DFT results

Formula	Method	Shortest adsorbate-to-substrate Mo–Si bond distance [angstrom]	Nearest-neighbor distance from adsorbate Mo to surface Mo [angstrom]	Shortest adsorbate-to-substrate I–Mo bond distance [angstrom]	d(Mo–I) in the adsorbate [angstrom]
MoI on the Mo/Si-terminated (110) surface of tetragonal MoSi2	rev-vdW-DF2	2.32	2.49	2.89	2.82